Task: estimate the r2SCAN result for Cd2Al8As7PS2 [Pm].
Answer: mass per unit volume 3.828 g/cm³, average distance from each atom to its closest neighbor 2.416 Å, a-axis lattice constant 6.946 Å, lattice constant b 4.013 Å, lattice constant c 16.66 Å and lattice angle β of the conventional cell 97.96 deg

Q: What does SG4 give for the NbW3Mo2(101) surface [P4/mmm] (12.0 Å film)?
A: The calculated bandgap is 0.0 eV.

Q: What does r²SCAN+rVV10 give for the PbMn2Cl6(11-20) surface [P-31m] (9.7 Å film)?
A: The maximum atom-resolved spin moment is 4.574 μB.

Q: What does LDA give for the PuPd2Si2(100) surface [I4/mmm] (8.1 Å film) (remark: not the ground state)?
A: The work function is 4.3 eV.

Task: estimate the rVV10 result for AsS2 [P2_1].
Answer: enthalpy of formation -0.2 eV per atom

Q: What does PET-MAD-S 1.6 (machine-learned potential) give for the YPo(001) surface [Fm-3m] (15.6 Å film)?
A: The E_surf is 0.1 J/m^2.

Task: estimate the PBEsol result for a neutral Al vacancy (site 4 of 9) in Pt5NiAl9 [P3m1] (45-atom cell, from the pure elements).
Answer: E_form 2.4 eV

Task: estimate the HSE06 result for a slab cut parallel to the (101) plane of Pd4Ag3 (about 8 Å thick ({771} on the underlying cubic axes), with Mg for the outermost Ag).
Answer: calculated bandgap 0.0 eV